Simulation summary

Task: estimate the DFT (r2SCAN) result for the (001) surface of AgCuInF6 (C2/c) (top layer a half layer of Ag, then F).
Answer: sphere-integrated magnetisation of the outermost copper atoms 0.77 μ_B

Task: estimate the r2SCAN+U result for the (201) surface of Mg4MnO5 (C2/m) (top layer a half layer of Mn, then O).
Answer: sphere-integrated magnetisation of the outermost manganese atoms 3.82 μ_B